| crystal | symmetry | functional | result |
|---|---|---|---|
| Sc2Zr2Se3S3 | Pm | PBEsol | density of states within about 0.4 eV of the Fermi level 0.295 states/eV per atom; shear modulus (Hill average) 36.86 GPa; Young's modulus (Hill average) 87.42 GPa; highest zone-centre vibration of the computed cell 333.8 cm⁻¹; energy of mixing from ScZrSe3 and ScZrS3 in the P-6c2 structure 2.951 meV/atom; Poisson's ratio (Hill average) 0.186 |
| LaPt2Ge | Pnma | r2SCAN+SOC | density of states within about 0.4 eV of the Fermi level 0.338 states/eV per atom |